With r2SCAN+rVV10, we obtain for a Hf atom (in C7H11HfN; bonded to N and 5 C, and to 4 O of the surface) of the adsorbed product of the step O-H* + O-Hf(C5H5)(NMe2)2* → (O)2Hf(C5H5)(NMe2)* + HNMe2 (earlier: HfCp(NMe2)3 binds at O-H and loses NMe2 as HNMe2) on hydroxylated (-111) surface of monoclinic HfO<sub>2</sub> with 2.3 terminal and 2.3 bridging OH groups per nm² (coverage = 0.76/nm2) (remark: the product may have lower forms) an internuclear distance of the hafnium-nitrogen bond of 2.27 Å, a minimum Hf–C bond length of 2.50 Å, a longest Hf-C bond distance of 2.56 Å, a smallest r(Hf–O) to a substrate atom of 1.93 Å, a d<sub>max</sub>(Hf–O) to the surface of 2.78 Å and a Δz above the uppermost heavy atom of the adsorbate-free surface of 0.5 Å.

Calculations on a Hf atom (in C9H17HfN2; bonded to 2 N and 5 C, and to N of the surface) of the adsorbed product of the step HfCp(NMe2)3 → Hf(C5H5)(NMe2)2* + NMe2* on bare TiN(100) (coverage 0.86 per nm²) with r2SCAN+rVV10 (remark: the program warned about the relaxation's electronic state; the product may have lower forms) yield an internuclear distance of the hafnium-nitrogen bond of 2.17 Å, a minimum Hf–C bond length of 2.47 Å, a longest Hf-C bond distance of 2.56 Å, a bond length between adsorbate Hf and surface N of 2.10 Å and a Δz above the uppermost heavy atom of the adsorbate-free surface of 2.2 Å.